First-principles data

With r²SCAN+U, at 300 K with vibrations, we obtain for B2MgO6Ti (space group R-3) a volume at 300 K with vibrations by r2SCAN+U of 9.23 Å³ per atom. With r²SCAN+U, at 300 K with vibrations, we obtain for MgMnO2 (space group R-3m) a volume at 300 K with vibrations by r2SCAN+U of 10.30 Å³ per atom.